Task: estimate the a constant relaxation time in r2SCAN with spin-orbit coupling result for monoclinic FeSbSe (P2_1/c, monoclinic) (temperature: 300, doping: 20).
Answer: n-type Seebeck coefficient S (CRTA, n = 10²⁰ cm⁻³, T = 300 K) -336 μV/K and p-type Seebeck coefficient S (CRTA, p = 10²⁰ cm⁻³, T = 300 K) 274 μV/K

Task: estimate the a constant relaxation time in r2SCAN with spin-orbit coupling result for tetragonal ThOs4B4 (P4_2/n, tetragonal) (temperature: 300, doping: 20).
Answer: n-type Seebeck coefficient S (CRTA, n = 10²⁰ cm⁻³, T = 300 K) -81 μV/K and p-type Seebeck coefficient S (CRTA, p = 10²⁰ cm⁻³, T = 300 K) 85 μV/K

Q: What does a constant relaxation time in r2SCAN with spin-orbit coupling give for CuPt-ordered GaAlAs2 (R3m) (temperature: 300, doping: 20)?
A: The n-type Seebeck coefficient S (CRTA, n = 10²⁰ cm⁻³, T = 300 K) is -73 μV/K and the p-type Seebeck coefficient S (CRTA, p = 10²⁰ cm⁻³, T = 300 K) is 117 μV/K.

Q: What does a constant relaxation time in r2SCAN with spin-orbit coupling give for Zn3WN4 (Pmn21) (temperature: 300, doping: 20)?
A: The n-type Seebeck coefficient S (CRTA, n = 10²⁰ cm⁻³, T = 300 K) is -261 μV/K and the p-type Seebeck coefficient S (CRTA, p = 10²⁰ cm⁻³, T = 300 K) is 167 μV/K.

Q: What does a constant relaxation time in r2SCAN give for rhombohedral DyCu3S3 (R-3, rhombohedral) (temperature: 300, doping: 20)?
A: The n-type Seebeck coefficient S (CRTA, n = 10²⁰ cm⁻³, T = 300 K) is -192 μV/K and the p-type Seebeck coefficient S (CRTA, p = 10²⁰ cm⁻³, T = 300 K) is 141 μV/K.

Q: What does a constant relaxation time in r2SCAN with spin-orbit coupling give for sulvanite-type copper tantalum telluride (temperature: 300, doping: 20)?
A: The n-type Seebeck coefficient S (CRTA, n = 10²⁰ cm⁻³, T = 300 K) is -224 μV/K and the p-type Seebeck coefficient S (CRTA, p = 10²⁰ cm⁻³, T = 300 K) is 104 μV/K.

Q: What does a constant relaxation time in r2SCAN with spin-orbit coupling give for trigonal SrCd2Sb2 (P-3m1, trigonal) (temperature: 300, doping: 20)?
A: The n-type Seebeck coefficient S (CRTA, n = 10²⁰ cm⁻³, T = 300 K) is -39 μV/K and the p-type Seebeck coefficient S (CRTA, p = 10²⁰ cm⁻³, T = 300 K) is 79 μV/K.

Q: What does a constant relaxation time in r2SCAN with spin-orbit coupling give for Sc8OsAu2 (C2/m) (temperature: 300, doping: 20)?
A: The n-type Seebeck coefficient S (CRTA, n = 10²⁰ cm⁻³, T = 300 K) is -28 μV/K and the p-type Seebeck coefficient S (CRTA, p = 10²⁰ cm⁻³, T = 300 K) is 36 μV/K.

Q: What does a constant relaxation time in r2SCAN with spin-orbit coupling give for chalcopyrite copper gallium telluride (temperature: 300, doping: 20)?
A: The n-type Seebeck coefficient S (CRTA, n = 10²⁰ cm⁻³, T = 300 K) is -90 μV/K and the p-type Seebeck coefficient S (CRTA, p = 10²⁰ cm⁻³, T = 300 K) is 90 μV/K.

Q: What does a constant relaxation time in r2SCAN with spin-orbit coupling give for TlIn5Se7 (P21/m) (temperature: 300, doping: 20)?
A: The n-type Seebeck coefficient S (CRTA, n = 10²⁰ cm⁻³, T = 300 K) is -85 μV/K and the p-type Seebeck coefficient S (CRTA, p = 10²⁰ cm⁻³, T = 300 K) is 70 μV/K.

Task: estimate the a constant relaxation time in r2SCAN with spin-orbit coupling result for rhombohedral YCu3S3 (R-3, rhombohedral) (temperature: 300, doping: 20).
Answer: n-type Seebeck coefficient S (CRTA, n = 10²⁰ cm⁻³, T = 300 K) -199 μV/K and p-type Seebeck coefficient S (CRTA, p = 10²⁰ cm⁻³, T = 300 K) 154 μV/K

Q: What does a constant relaxation time in r2SCAN with spin-orbit coupling give for orthorhombic ScInTe3 (Cmc2_1, orthorhombic) (temperature: 300, doping: 20)?
A: The n-type Seebeck coefficient S (CRTA, n = 10²⁰ cm⁻³, T = 300 K) is -160 μV/K and the p-type Seebeck coefficient S (CRTA, p = 10²⁰ cm⁻³, T = 300 K) is 76 μV/K.

Q: What does a constant relaxation time in r2SCAN with spin-orbit coupling give for orthorhombic LiSrSb (Pnma, orthorhombic) (temperature: 300, doping: 20)?
A: The n-type Seebeck coefficient S (CRTA, n = 10²⁰ cm⁻³, T = 300 K) is -118 μV/K and the p-type Seebeck coefficient S (CRTA, p = 10²⁰ cm⁻³, T = 300 K) is 72 μV/K.